First-principles data

According to hybrid DFT (HSE06), Al on Si's site in α-quartz SiO2 [P3221] (charge +1, spin 1, about C2 symmetry, nucleus: O with 2 Si at 1.59 to 1.64 Å, 2.55 Å from the atom with the most spin, mean of 2 alike) (remark: HSE06, which gave the structure, may spread the hole too far) has a net p spin on the atom (in its PAW sphere) of 0.058 electrons.
According to hybrid DFT (HSE06), Ru on Hf's site in monoclinic HfO2 [P21/c] (charge -1, spin 1/2, about C1 symmetry, nucleus: O with 3 Hf at 2.08 to 2.13 Å, 2.66 Å from the atom with the most spin) has a net p spin on the atom (in its PAW sphere) of 0.032 electrons.